{"compound": "gallium(III) nitride", "system": "Zn–Sc defect pair (ZnGa–ScGa), charge 0, spin 1/2, about Cs symmetry, nucleus: Ga with 4 N at 1.94 to 1.95 Å, 4.43 Å from the atom with the most spin, mean of 2 alike", "method": "r2SCAN on HSE06 geometries", "remark": "the isotropic part lacks core polarization; in a test radical the isotropic part was over 25% off the all-electron value", "isotropic hyperfine parameter a(⁶⁹Ga) [MHz]": -14.2, "dipolar hyperfine coupling T(⁶⁹Ga) (A∥ = A_iso + 2T) [MHz]": 0.68}